ruthenium monoaluminide (RuAl) (space group Pm3̄m), randomly distributed substitutional Nb on Al sites, 11.8 defects per 100 lattice sites, i.e. 24% of the Al sublattice, static lattice, directionally averaged / LDA + Kubo-Greenwood on PBEsol geometries / residual (zero-temperature) resistivity: 66.9 μΩ-cm / residual electrical resistivity normalized by defect concentration: 5.7 μΩ cm per % of sites
amorphous In-Ga-Zn-O (In:Ga:Zn = 3:2:1), O atom (bonded to 1 In and 2 Ga; 2.92 Å from the defect) at an O vacancy (charge +2; the missing O was bonded to 1 In, 2 Ga and 1 Zn; nearest metals In at 2.3 Å, Ga at 2.3 Å, Ga at 2.4 Å, Zn at 2.9 Å and Ga at 3.0 Å) / r2SCAN meta-GGA (remark: not checked against measurements; a learned potential made the glass; without the cell's charged background, about 0.2 eV higher per unit of positive charge; with the core hole its sign may differ) / initial-state oxygen 1s core-electron binding energy minus its mean value in the film without defects: 0.47 eV / initial-state oxygen 1s core-electron binding energy minus that of the same atom without the defect: 0.17 eV